Calculated properties

Compound, Space group, Case, Functional, Formation enthalpy [eV]
antiperovskite Ca3SnO, Pm-3m, "V_O (q = 0) center, 35-atom supercell, elemental reference states", MACE-MPA-0 (machine-learned potential), 6.86